Simulation summary

PBE0 gives GeSi3 [Cm, monoclinic] (ε_[001] = +1%, uniaxial) a theoretical VBM–CBM gap of 1.6 eV.

GW (G0W0 from PBE) gives Hf2SrBaO6 [P4/mmm, tetragonal] (ε_biax = +2% in the (001) plane) a theoretical VBM–CBM gap of 4.9 eV.

PBEsol predicts that CoPtSi2 [P21] (+0.75% biaxial strain in the (010) plane) has a theoretical VBM–CBM gap of 0.0 eV.

LDA predicts that Ge2As2Te5 [P3m1, trigonal] (P3m1 ordered phase, 29% dissimilar pairs) has a theoretical VBM–CBM gap of 0.0 eV.

PBE+D3(BJ) predicts that W3NbS8 [P-6m2, hexagonal] (uniaxially strained by +2% along [0001], zero transverse strain) has a theoretical VBM–CBM gap of 0.0 eV.

GW (G0W0 from PBE) gives TiHfO4 [I-4m2, tetragonal] (at p = 15 GPa) a theoretical VBM–CBM gap of 3.9 eV. Experiment gives TiHfO4 (orthorhombic, Pbcn) an optical gap of 3.42 eV (film, annealed, indirect allowed transition, XPS Hf:Ti 0.38:0.62, optical absorption).

HSE06@PBE gives HfO2 [P4_2/nmc, tetragonal] (ε_[100] = +1.5%, uniaxial) a theoretical VBM–CBM gap of 6.4 eV. Experimentally, unstrained HfO2 (amorphous) has a band gap of 5.7 eV (electron energy loss spectroscopy).

PBEsol+D3(BJ) predicts that HgAuAlO4 [R3m] has a theoretical VBM–CBM gap of 0.0 eV.